* SrAg4Zn (space group P3m1), yttrium on the strontium site, on 1 of 9 sublattice sites: MACE-MPA-0 (machine-learned potential) energy of substitution 0.4 eV
* Li2FeBr4 (space group Cmmm), chromium on the iron site, on 1 of 4 sublattice sites: DFT-PBEsol energy of substitution -0.6 eV
* (001) Ir2Rh surface (space group Immm), slab thickness = 16.2 Å: PET-OMAD-S (machine-learned potential) specific surface energy 3.3 J m⁻²
* Mg2AuSn (space group P4/mmm), Ag substituting for Au, 1 in 8: DFT (LDA) N(E) within ~0.4 eV of E_F 0.337 states/eV per atom
* CsHSe, slab model of the (100) surface, ~10 Å thick, indexed on the ordered crystal's axes, outermost Cs replaced by Rb: DFT-PBEsol ionization energy 4.3 eV
* Rb2VCl3F (space group Immm): r2SCAN+D3(BJ)-ATM (remark: not the ground state) volume per atom 25 A^3/atom
* Mg4AlNbO8 (space group F-43m): DFT-PBEsol calculated maximum gap around the Fermi energy 3.726 eV, calculated electronic gap between occupied and empty levels 3.726 eV
* Ca3Mg2Ga4 (space group C2/m): DFT-PBEsol N(E) within ~0.2 eV of E_F 0.473 states/eV per atom, G_VRH 22.74 GPa, VRH Young's modulus 56.64 GPa, VRH Poisson's ratio 0.246, polycrystalline longitudinal sound velocity 4.359 km s⁻¹, polycrystalline transverse sound velocity 2.531 km s⁻¹